Simulation summary

## tetragonal TiPt₈ (I4/mmm), Pt vacancy migration, path: the easiest
r2SCAN on a learned potential's paths results
migration barrier: 1.53 eV

## Si2N2O (Cmc21), Hf migration by the interstitial mechanism, orthorhombic, charge +2, unpaired electrons: 2
hybrid DFT (HSE06) results
migration barrier (along [0 0 1]): 1.29 eV

## rutile SnO₂, vacancy-assisted diffusion of substitutional Y on Sn sites, charge state -5
RPA+ on r2SCAN's orbitals results
remark: r2SCAN's barrier changed by -0.40 eV from the smaller supercell to the larger, so it may not be converged in the cell's size; The guest and the vacancy have formal charges of one sign, so they may repel, and be kept together only by the definition; this method missed its lab check
migration barrier (in all three dimensions): 2.49 eV

## tetragonal SrTiO₃, interstitial Co (Coᵢ) diffusion, charge state +2, unpaired electrons: 1
RPA+ on HSE06's orbitals results
remark: The search reached its limit of time before it had tried every likely hop, so a lower path is likelier than usual; If the spin changes on the way, to 3 unpaired electrons, the barrier in r2SCAN could be as low as 1.56 eV; If the spin changes on the way, to 3 unpaired electrons, the barrier in HSE06 could be as low as 1.48 eV; this method missed its lab check
migration barrier (in all three dimensions): 1.98 eV

## 4H-SiC, interstitial In (Inᵢ) diffusion, charge state +1
hybrid DFT (HSE06) results
migration barrier (within the (0 0 1) plane): 3.33 eV

## anatase TiO₂, vacancy-assisted diffusion of substitutional Zr on Ti sites, charge state -4
RPA+ on HSE06's orbitals results
remark: The r2SCAN search in 96 sites also met a path whose top is at only about 2.0 eV; In earlier runs, with structures that HSE06 relaxed itself, its barrier was 2.70 eV, so r2SCAN's may not suit this or the later methods; this method missed its lab check
migration barrier (in all three dimensions): 2.61 eV

## corundum Al₂O₃, interstitial Pt (Ptᵢ) diffusion, charge state 0
hybrid DFT (HSE06) results
remark: r2SCAN's barrier changed by +0.32 eV from the smaller supercell to the larger, so it may not be converged in the cell's size; r2SCAN's value in the smaller cell, where this and the later corrections are taken, differs from the larger cell's by 0.31 eV; this method missed its lab check
migration barrier (in all three dimensions): 1.21 eV

## wurtzite ZnO, interstitial vanadium diffusion, charge state +3, unpaired electrons: 2
CCSD(T) embedded in RPA+ results
remark: In r2SCAN a form with the displaced host atom further from the guest, or the host further rearranged, lies up to 0.3 eV below the lowest compact form; this method missed its lab check
migration barrier (in all three dimensions): 1.32 eV

## zinc-blende CdTe, interstitial N (Nᵢ) diffusion, charge state 0, unpaired electrons: 1
hybrid DFT (HSE06) results
remark: The search reached its limit of time before it had tried every likely hop, so a lower path is likelier than usual
migration barrier (in all three dimensions): 0.96 eV

## diamond-cubic Si, vacancy-assisted diffusion of substitutional In on Si sites, charge state 0, unpaired electrons: 1
RPA+ on HSE06's orbitals results
remark: HSE06's own value at that k-point differs by 0.44 eV from that with the cell's usual sampling, so the defect's levels disperse or its state differs; The program warned of gap_may_close and lost_moment; this method missed its lab check
migration barrier (in all three dimensions): 2.50 eV

## rhombohedral Sb₄Te₃ (R3̄m), Sb vacancy migration, path: the easiest
r2SCAN+rVV10 on a learned potential's paths results
migration barrier: 1.30 eV

## diamond-cubic C, interstitial S (Sᵢ) diffusion, charge state 0
DFT (r2SCAN) results
migration barrier (in all three dimensions): 3.99 eV